{"compound": "rhombohedral La3YZr4O14", "space_group": "R-3m", "system": "negative charge carriers (e⁻)", "method": "r2SCAN+SOC", "Seebeck coefficient at 300 K (doping 1e+18 per cm³) [μV/K]": -484, "Seebeck coefficient at 300 K (doping 1e+19 per cm³) [μV/K]": -289, "Seebeck coefficient at 300 K (doping 1e+20 per cm³) [μV/K]": -118, "Seebeck coefficient at 300 K (doping 1e+21 per cm³) [μV/K]": -26}